Computed values

We ran r2SCAN+U on a (010)-oriented Ba2MnO3 surface (C2/c, monoclinic) (terminated by a half-occupied layer of Mn4O2 over 2 O) and found that its on-site magnetic moment μ of the outermost Mn atoms is 3.69 μ_B.
When a (110)-oriented L21 Ir2MnGa surface (terminated by Ir2MnGa over Ir2MnGa) is calculated with r2SCAN meta-GGA, the on-site magnetic moment μ of the outermost Mn atoms is 3.98 μ_B.